Simulation summary

Within HSE06, on the structure from r2SCAN+U, of the electrons alone, at long wavelengths, Li6Mg3CrGe2O12 (space group Pm, No. 6) is found to have a birefringence δ of 0.039 and a refr. index of 1.692. Within r2SCAN, of the electrons alone, at long wavelengths, AlNb3O6 (space group P6322, No. 182) is found to have a birefringence δ of 1.383 and a refr. index of 2.978. alpha-gadolinium metaborate was studied in HSE06, on the structure from r2SCAN, of the electrons alone, at long wavelengths, where its birefringence δ equals 0.087 and its refr. index equals 1.755. W3Si2O13 (space group P31m, No. 157) was studied in r2SCAN+U, of the electrons alone, at long wavelengths, where its birefringence δ equals 0.089 and its refr. index equals 1.936.